When CaPdGa4 (Cmcm) is calculated with DFT (r2SCAN), the average Bader charge of Ca is 1.36 e, the average Bader charge of Pd is -1.06 e and the average Bader charge of Ga is -0.07 e.